DFT results

| formula | system | method | remark | excess stress per surface in the direction of the 5.09 Å cell edge (positive values tensile) [N/m] | surface excess stress per side of the slab, at right angles to the 5.09 Å cell axis (negative if compressive) [N/m] | excess shear stress per face along the 5.09 Å cell edge (absolute value) [N/m] |
|---|---|---|---|---|---|---|
| unsupported (001) nanosheet comprising 6 cationic layers of orthorhombic Pca21-HfO2 | polar axis c, at +1.5% biaxial strain, bare, faces named by its polarization as cut | r2SCAN+rVV10 | not checked against measurements; the film left that phase as it relaxed, and what it became depends on the search | -0.45 | 3.64 | 5.66 |